Task: estimate the DFT (r2SCAN) result for a lithium substitutional on palladium (site 1 of 4) in Ag2CrPd9 in P4/mmm, tetragonal (1 out of 18) (remark: not the ground state).
Answer: DOS within ~0.4 eV of E_F 0.900 states/eV per atom, spin polarization near E_F 25.30 %, net magnetic moment of the simulation cell (spin only) 5.695 μ_B and largest local spin magnetic moment μ_spin 3.324 μ_B

Q: What does HSE12 give for the (11-20) surface of B4ScV in P6/mmm, hexagonal (thickness t = 6.0 Å)?
A: The DOS within ~0.2 eV of E_F is 0.237 states/eV per atom.

Task: estimate the DFT (PBEsol) result for the (100) surface of AuPd4Sc in Cmmm, orthorhombic (thickness t = 6.0 Å).
Answer: computed energy gap 0.00 eV

Task: estimate the hybrid DFT (HSE06) result for the (10-10) surface of V3Mo3Sb2 in R32 (6.1 Å film) (remark: doubtful: it includes the strain energy of another functional's geometry).
Answer: surface energy per unit area 2.20 J/m^2

Task: estimate the hybrid DFT (HSE06) result for the (110) surface of Y3Cu4Zn2 in C2/m (7.8 Å film) (remark: doubtful: it includes the strain energy of another functional's geometry).
Answer: surface energy per unit area 1.20 J/m^2

Q: What does DFT (PBEsol) give for ReSeTe in F-43m, cubic?
A: The V/N is 21.9 Å3/atom.

Q: What does sX-LDA give for the (11-20) surface of ordered Cs1.5Rb0.5KSb in P3m1, trigonal (thickness t = 12.3 Å) (remark: doubtful)?
A: The computed energy gap is 0.24 eV.

Q: What does MACE-MPA-0 (machine-learned potential) give for Nb substituting for V (site 1 of 4) in TiV8Mo3 in P3m1 (1 in 24)?
A: The substitutional energy is 0.70 eV.